crystal & space group & method & net magnetic moment μ [Bohr magnetons per atom] \\
\hline
orthorhombic Ac2 O9 Zr3 & Pmma & PBE0 & 0.00 \\